compound; case; functional; remark; activation energy of the reverse reaction from the separately adsorbed products [eV]
reaction MoO2Br2* + Si* → MoO2Br* + SiBr* on Si-terminated tetragonal MoSi2(112) precovered with 12.1 O per nm²; 1.24 nm² cell; rev-vdW-DF2; "this method missed its lab check on clean surfaces' barriers; the surface itself rearranges; the layer has a lower arrangement that the search missed; the barrier may be too high, as the path starts above the reactants' lowest state; the saddle has no imaginary mode on a rigid slab; the layer rearranges into a higher form than its reference, and a lower one may exist; may include a further rebuilding of the surface"; 2.82
the reaction BF2* → BF* + F* on Mo(321) precovered with 23.4 B per nm²; 1.11 nm² cell; RPBE//rev-vdW-DF2; "the surface itself rearranges; the layer rearranges into a lower form than its reference; the layer has a lower arrangement that the search missed; the barrier may be too high, as the path starts above the reactants' lowest state"; 0.74
RhCl* dissociation to Rh* and Cl* on Rh(211) at a preadsorbed Si coverage of 23.4 nm⁻²; 1.07 nm² cell; optB88-vdW//rev-vdW-DF2; "the same calculation in rev-vdW-DF2 missed its lab check on clean surfaces' barriers; the surface itself rearranges; the layer rearranges into a lower form than its reference; an adsorbed state may be short-lived; the layer has a lower arrangement that the search missed; only an estimate, as no saddle converged; a reactant or product has no intact minimum; the top lies below the separated reactants or products"; -0.53
the reaction Ti(N(CH3)2)4* → Ti(N(CH3)2)3* + N(CH3)2* on Si-terminated C54-TiSi2(111) precovered with 8.8 Si per nm²; 1.82 nm² cell; rev-vdW-DF2; "this method missed its lab check on clean surfaces' barriers; the surface itself rearranges; the barrier may be far too high, as the path may not begin at the reactant's lowest pose; the search may have missed a lower arrangement of the layer; DFT didn't follow the whole path"; 1.50